Calculated properties

orthorhombic Sc2Te3 in Fddd (start: r²SCAN) was studied in GW (G0W0 from r2SCAN), where its computed band gap equals 1.15 eV.

Within r2SCAN meta-GGA, Cu4S3 in P-3m1 is found to have a computed band gap of 0.00 eV.

AgCu2VTe4 in P-42m was studied in r2SCAN meta-GGA, where its computed band gap equals 0.66 eV.

tetragonal FeGa2O4 in I41/amd was studied in r2SCAN+U, where its computed band gap equals 1.32 eV.

Within HSE06+D3, monoclinic Cd3F3H4O5Tl in P21 is found to have a computed band gap of 2.67 eV.

Within r2SCAN meta-GGA, β-UO2(SO4) in P21/c is found to have a computed band gap of 2.39 eV.

tetragonal Al2IrPbPd2 in I4/mmm was studied in r2SCAN meta-GGA, where its computed band gap equals 0.00 eV.

As measured, O5Ta2 (phase not stated) has a band gap of 4.0 eV (approximate). Within r2SCAN meta-GGA, orthorhombic O5Ta2 in Pnma is found to have a computed band gap of 3.56 eV.

Within HSE06 hybrid DFT, monoclinic Al2CuLa2NdO9 in P2/c (remark: 4f levels left out) is found to have a computed band gap of 1.87 eV.

tetragonal BaBiO6TeTl in P4/nmm was studied in HSE06 hybrid DFT, where its computed band gap equals 2.66 eV.

Within r2SCAN meta-GGA, hexagonal CeNiZn in P-62m is found to have a computed band gap of 0.00 eV.

Within G0W0 with spin-orbit coupling, SrPbCdF6 in P-3m1 is found to have a computed band gap of 5.87 eV.

Within DD-r2SCANH with spin-orbit coupling, cubic BeMoO4 in Pm-3n is found to have a computed band gap of 8.26 eV.

Within r2SCAN meta-GGA, trigonal Ga2Pd3Sn4 in P-3m1 is found to have a computed band gap of 0.00 eV.

CaLaGaSiN4 in I-4 was studied in HSE06 hybrid DFT, where its computed band gap equals 4.14 eV.

As measured, Cu3Au (Pm-3m) has a band gap of 0 eV (a metal, no gap). Within r2SCAN meta-GGA, L12 Cu3Au in Pm-3m is found to have a computed band gap of 0.00 eV.

FrAsS3 in Immm was studied in HSE06 hybrid DFT, where its computed band gap equals 2.48 eV.

triclinic AgAs4C12F31N12 in P1 was studied in HSE06+D3, where its computed band gap equals 3.87 eV.

orthorhombic CsF6PbSrTl in Cmcm was studied in PBE0, where its computed band gap equals 3.44 eV.

rhombohedral Cd2InO6Sb in R3 was studied in HSE06 hybrid DFT, where its computed band gap equals 2.64 eV.

Within r2SCAN meta-GGA, K2ZnCoO4 in Pc is found to have a computed band gap of 1.32 eV.

monoclinic O6Si2Ti in C2/c was studied in r2SCAN meta-GGA, where its computed band gap equals 3.87 eV.

Mg3Mn2(CN2)5 in C2/m was studied in HSE06 hybrid DFT, where its computed band gap equals 3.80 eV.

cubic Ba7O24RbZr8 in Pm-3m was studied in r2SCAN meta-GGA, where its computed band gap equals 0.00 eV.